According to DFT (PBE), the (101) surface of C16 Zr2Ni (space group I4/mcm) (4.1 Å film) has an electronic density of states near the Fermi level (within about 0.2 eV) of 1.240 states/eV per atom. At the RPBE level, the (0001) surface of alpha-Ti (space group P63/mmc) (18.6 Å film) shows an electronic density of states near the Fermi level (within about 0.2 eV) of 1.405 states/eV per atom. According to DFT (PBE), NiCu5 (space group P4/mmm) has an electronic density of states near the Fermi level (within about 0.2 eV) of 0.462 states/eV per atom. At the DFT (r2SCAN) level, the BaPtSb(11-20) surface (space group P-6m2) (4.6 Å film) shows an electronic density of states near the Fermi level (within about 0.2 eV) of 0.863 states/eV per atom. At the DFT (PBEsol) level, the Cu2HfP2(0001) surface (space group P-3m1) (12.2 Å film) shows an electronic density of states near the Fermi level (within about 0.2 eV) of 0.171 states/eV per atom. According to BLYP, the copper(II) oxide(1 0 1) surface (space group P42/mmc) (10.1 Å film) has an electronic density of states near the Fermi level (within about 0.2 eV) of 0.623 states/eV per atom. At the DFT (r2SCAN) level, the PdAuSn6Bi2(0 0 1) surface (space group P2) (11.7 Å film) (remark: doubtful) shows an electronic density of states near the Fermi level (within about 0.2 eV) of 0.426 states/eV per atom. At the DFT (PBE) level, a 2D form of HfSeTe (space group P3m1) (3 layers) shows an electronic density of states near the Fermi level (within about 0.2 eV) of 0.172 states/eV per atom. At the DFT (PBEsol) level, the MgCu3(11-20) surface (space group R-3m) (5.4 Å film) shows an electronic density of states near the Fermi level (within about 0.2 eV) of 0.433 states/eV per atom. According to revPBE, ZrN (space group P63/mmc) has an electronic density of states near the Fermi level (within about 0.2 eV) of 0.356 states/eV per atom and an average Fermi velocity of 4.747 10⁵ m/s. According to DFT (PBE), the (111) surface of Mo (space group Im-3m) (4.5 Å film) (remark: doubtful) has an electronic density of states near the Fermi level (within about 0.2 eV) of 0.660 states/eV per atom. At the DFT (LDA) level, the fcc platinum(1 1 0) surface (7.0 Å film) shows an electronic density of states near the Fermi level (within about 0.2 eV) of 1.957 states/eV per atom. At the DFT (LDA) level, the tetragonal diiron arsenide(1 0 0) surface (space group P4/nmm) (3.7 Å film) shows an electronic density of states near the Fermi level (within about 0.2 eV) of 0.915 states/eV per atom, a spin polarization near the Fermi level of -43.11 % and a largest atomic spin magnetic moment of 2.454 μB. At the DFT (r2SCAN) level, a thin film exposing the (0001) face of ruthenium metal (about 13 Å thick) shows an electronic density of states near the Fermi level (within about 0.2 eV) of 0.949 states/eV per atom. At the DFT (PBEsol) level, the Ti2PtAu(1 1 0) surface (space group P4/mmm) (8.0 Å film) shows an electronic density of states near the Fermi level (within about 0.2 eV) of 1.126 states/eV per atom. At the DFT (PBEsol) level, the SrFePdGe2(1 0 0) surface (space group I-4m2) (6.4 Å film) shows an electronic density of states near the Fermi level (within about 0.2 eV) of 0.617 states/eV per atom, a spin polarization near the Fermi level of -27.91 % and a largest atomic spin magnetic moment of 2.031 μB. At the DFT (PBEsol) level, the (10-10) surface of TaVC2 (space group R-3m) (5.3 Å film) shows an electronic density of states near the Fermi level (within about 0.2 eV) of 0.490 states/eV per atom. According to DFT (PBE), MoGeSi (space group I4mm) has an electronic density of states near the Fermi level (within about 0.2 eV) of 0.136 states/eV per atom, an isotropic shear modulus μ (Hill approximation) of 149.5 GPa, a Young's modulus (Voigt–Reuss–Hill average) of 351.7 GPa, a stiffness matrix element C11 of 337.6 GPa, a stiffness matrix element C12 of 112.7 GPa and a stiffness matrix element C13 of 86.12 GPa. At the DFT (PBEsol) level, a thin film exposing the (110) face of CoFe (about 10 Å thick, with Pd for the outermost Fe) shows an electronic density of states near the Fermi level (within about 0.2 eV) of 0.887 states/eV per atom, a spin polarization near the Fermi level of -59.27 % and a largest atomic spin magnetic moment of 2.672 μB. According to DFT (PBEsol), cobalt monoaluminide (space group R-3m) has an electronic density of states near the Fermi level (within about 0.2 eV) of 0.922 states/eV per atom, an average Fermi velocity of 3.388 10⁵ m/s, a spin polarization near the Fermi level of -27.34 % and a largest atomic spin magnetic moment of 0.645 μB. According to DFT (r2SCAN), a thin film exposing the (111) face of gold (about 7 Å thick, with Ni for the outermost Au) has an electronic density of states near the Fermi level (within about 0.2 eV) of 1.597 states/eV per atom, a spin polarization near the Fermi level of -78.81 % and a largest atomic spin magnetic moment of 0.930 μB. According to DFT (LDA), the ZrVP(0 0 1) surface (space group Pnma) (15.6 Å film) has an electronic density of states near the Fermi level (within about 0.2 eV) of 0.671 states/eV per atom. According to DFT (PBE), the Ni2SeS(11-20) surface (space group P-6m2) (7.1 Å film) has an electronic density of states near the Fermi level (within about 0.2 eV) of 1.046 states/eV per atom. According to DFT (LDA), a 2D form of HfTiS2Se2 (space group Pm) (3 layers) (remark: doubtful) has an electronic density of states near the Fermi level (within about 0.2 eV) of 0.140 states/eV per atom.